Simulation summary

compound  theory  remark  shortest bond from adsorbate Al to surface Rh [Å]  shortest bond from adsorbate Al to surface Al [Å]  shortest bond from adsorbate I to surface Rh [Å]  longest Al-I bond length within the adsorbate [Å]
AlI2 on Al/Rh-terminated RhAl(110)  rev-vdW-DF2  a pose with a barely broken bond is lower; some starts fell apart, so it may be short-lived  2.34  3.06  2.76  2.83